{"compound": "tetragonal ThRuSi3", "space_group": "I4mm", "system": "neutral Si vacancy (5-fold site), 25-atom simulation cell, with respect to the elemental phases", "method": "GGA-PBEsol", "formation energy [eV]": 2.11}
{"compound": "Sr4PbSe5", "space_group": "I4/m", "method": "SevenNet-l3i5 (machine-learned potential)", "remark": "without LO-TO splitting", "highest zone-center phonon frequency [cm⁻¹]": 131}
{"compound": "monoclinic Pd2AuAgSn4", "space_group": "P2/m", "system": "neutral Sn vacancy (next to 2 Ag, 1 Au and 3 Pd), 32-atom supercell", "method": "HISS", "density of states within about 0.4 eV of the Fermi level [states/eV per atom]": 0.320}
{"compound": "cubic GdCu4Ga", "space_group": "F-43m", "method": "r²SCAN", "calculated band gap [eV]": 0.00}
{"compound": "orthorhombic PbO2", "space_group": "Pnma", "system": "Si substitutional on O (4-fold site), substituted fraction x = 1/16", "method": "GGA-PBEsol", "remark": "doubtful: the average over energy may be far from the value at the Fermi level itself, and can even change the other way", "density of states within about 0.4 eV of the Fermi level [states/eV per atom]": 0.153}
{"compound": "NbO-type MoN", "system": "O substitutional on N, substituted fraction x = 1/12", "method": "PBEsol+DMFT", "largest lasting moment of a d shell in the paramagnet [μB]": 0.107, "largest instantaneous moment of a d shell [μB]": 1.704}
{"compound": "Cu2ZnSiS3Se", "space_group": "Cm", "method": "HSE", "lattice constant a [Å]": 7.560, "lattice constant b [Å]": 7.490, "lattice constant c [Å]": 6.552, "density [g/cm³]": 4.316, "mean distance to the nearest neighbour [Å]": 2.232, "β of the conventional cell [°]": 124.8}
{"compound": "monoclinic La2Se3", "space_group": "P21/m", "system": "(110)-oriented surface, 11.3 Å thick film", "method": "r²SCAN", "ionization potential [eV]": 5.73}
{"compound": "tetragonal HgZnSe2", "space_group": "I-42d", "method": "GGA-PBEsol", "shear modulus (Hill average) [GPa]": 20.51, "Young's modulus (Hill average) [GPa]": 55.02, "elastic constant C11 [GPa]": 74.72, "elastic constant C12 [GPa]": 50.23, "elastic constant C13 [GPa]": 49.59, "elastic constant C33 [GPa]": 72.27}
{"compound": "trigonal Mo2VSe2Te4", "space_group": "P3m1", "system": "neutral Se vacancy (site 2 of 2), 36-atom simulation cell, with respect to the elemental phases", "method": "rVV10", "formation energy [eV]": 1.47}
{"compound": "rhombohedral In3Ga3AlP7", "space_group": "R3m", "system": "Zn substitutional on In (site 3 of 3), substituted fraction x = 1/9", "method": "r2SCAN+D4", "substitution energy [eV]": 0.52}
{"compound": "InAlAsSb", "space_group": "Pmmn", "system": "(100) surface, 17.5 Å film", "method": "r²SCAN", "work function [eV]": 4.15}
{"compound": "tetragonal Mg2LaZn4", "space_group": "I4/mmm", "system": "(100)-oriented surface, 10.4 Å thick film", "method": "optB88-vdW", "remark": "doubtful", "density of states within about 0.2 eV of the Fermi level [states/eV per atom]": 0.518}
{"compound": "tetragonal Hf4Ag3PdCu4", "space_group": "I4mm", "method": "MACE-MPA-0 (machine-learned potential)", "volume [Å³ per atom]": 16.8}
{"compound": "monoclinic Mg2La8In", "space_group": "C2/m", "system": "(001)-oriented surface, 22.8 Å thick film", "method": "HSE", "remark": "doubtful: it includes the strain energy of another functional's geometry", "surface energy [J/m²]": 0.92}
{"compound": "Zr7TaC4N4", "space_group": "Pm", "method": "r²SCAN", "density of states within about 0.4 eV of the Fermi level [states/eV per atom]": 0.291}